* zinc-blende ZnSe (F-43m, #216), Se antisite on the Zn site, charge 0: r²SCAN (remark: such values missed their lab check, which had only other elements) initial-state Zn 2p binding-energy shift from the perfect crystal (mean over 3 atoms 4.7 Å from the defect's centre) -0.25 eV